compound & system & theory & remark & result \\
\hline
near-interface N_O plus F in an a-Al$_2$O$_3$/a-InGaZnO$_4$ stack & z = 2.5 Å into amorphous InGaZnO$_4$, with z = 0 at interface 1 & HSE06 & one site in one model; this method missed its lab check & isotropic hyperfine coupling constant A$_{iso}$ of the 14N nucleus with the most spin density, charge state -1 24.9 MHz \\
vacant O site with NH introduced, located close to where amorphous SiO$_2$ meets amorphous InGaZnO$_4$ in model 2 & z = 1.7 Å into amorphous SiO$_2$, with z = 0 at interface 1 & HSE06 & one site in one model; this method missed its lab check & isotropic hyperfine coupling constant A$_{iso}$ of the 14N nucleus with the most spin density, charge state +1 34.4 MHz \\